| crystal | symmetry | system | functional | remark | result |
|---|---|---|---|---|---|
| amorphous Ga-Zn oxide (Ga:Zn = 2:1) | - | O atom (bonded to 2 Ga and 2 Zn at 1.88 to 2.13 Å) (the lower in coupling of 2 such), defect-free, quenched sample 3 | HSE06 on r2SCAN geometries | such values missed their lab check; a learned potential made the glass | ¹⁷O QCC (C_Q) -2.71 MHz |
| 4H-SiC | - | (Cᵢ + Mg_Si) complex, in its lowest form at each charge | HSE06 hybrid DFT | not checked against measurements | Fermi level above EV at which the stable charge state changes between 0 and -1, for a hydrostatic volume change of -1.5% 1.851 eV; Fermi level above EV at which the stable charge state changes between 0 and -1, for a hydrostatic volume change of +1.5% 1.835 eV; defect level E(0/-1) − Ev, (001) biaxial strain of +2% 1.654 eV; thermodynamic transition level (0/-1) relative to the valence band maximum, uniaxial stress along [100] giving -1% strain, energetically preferred orientation 1.793 eV; thermodynamic transition level (0/-1) relative to the valence band maximum, uniaxial stress along [100] giving +1% strain, energetically preferred orientation 1.759 eV |
| α-cristobalite SiO₂(101) with 4.9 Q3 silanols (single Si-OH) per nm² | - | reaction O-Cu(dmap)* + H2 → O-CuH* + Hdmap (co-reactant's ligand exchange; following O-H* + Cu(dmap)2 → O-Cu(dmap)* + Hdmap; the grafted Cu is bonded to one O and one OH of the surface; dmap = 1-dimethylamino-2-propoxo), 1.63 nm² cell | HSE06-D3(BJ)//r2SCAN+rVV10 | not checked against measurements; the reference surface relaxed to a lower form | energy of adsorption before reaction, with negative values for bound states -0.07 eV; energy of reaction between isolated reactants and isolated products 1.84 eV; product-complex energy relative to the separated reactants (products adsorbed, not yet desorbed) 0.30 eV; product desorption energy 1.54 eV |
| Si(111) surface with all other sites capped by H | - | band of the Si-Si stretch of SiH bonded to two Cl and Si (mixed with the motion of the slab's own bonds; symmetric Si-Cl stretch of Cl bonded to Si; one mode per cell) at the reacting site after the step SiHCl3(g) → SiHCl2* + Cl* (at two neighbouring top atoms (bare Si and bare Si)), 1.2 nm² cell | r2SCAN+rVV10 | the product may have lower forms; less sure, as it couples to atoms that were held | harmonic frequency ω 430 cm⁻¹; ω_harm (D in place of H) 425 cm⁻¹ |
| perovskite BaTiO3 with 4 Sr for Ba and 4 Zr for Ti in 8 formula units | - | one quasi-random cell, stress-free, space group P1, pseudocubic axes a ≤ b ≤ c | r2SCAN+rVV10 | not checked against measurements | length of lattice vector a 4.043 Å; unit-cell dimension b 4.067 Å; cell parameter along the c axis 4.069 Å; volume per formula unit 66.90 Å3; mean metal–anion–metal bridging angle between octahedra 168.3 deg; largest departure of a unit-cell angle from 90° 0.1 deg |
| β-Si₃N₄ | #176 | (Vac_N + C_N) complex, on the N site with 3 Si neighbours at a mean 1.74 Å and the N site with 3 Si neighbours at a mean 1.74 Å, net spin 0 μB at charge -2 and 1 μB at charge -3 | r2SCAN meta-GGA | the pair isn't bound at some charges; such barriers missed their lab check, and real ones can be far lower | height of the crossing point above the initial-state minimum in the configuration coordinate diagram, electron capture at q = -2 0.16 eV; Marcus electron-capture barrier, q = -2 0.15 eV |
| OH adsorbed on hydroxylated monoclinic ZrO2(-111), with 2.3 terminal OH, 2.3 bridging OH and 2.3 H2O per nm² | - | coverage 0.75 per nm², intact | r2SCAN+rVV10 | not checked against measurements | adsorption energy, defined as E(adsorbate/surface) − E(surface) − E(free adsorbate) -1.37 eV |
| substitutional Zr on the Nb site in amorphous Ni₆₀Nb₄₀ | - | mean over sites | PBEsol on r2SCAN geometries | not checked against measurements; a learned potential made the glass; only 2 sites gave a value; sites were chosen for an easy hop of the host's atom | solute–vacancy binding energy for an adjacent Nb vacancy (positive = attraction) 0.16 eV; migration barrier into a neighboring Nb vacancy 0.40 eV |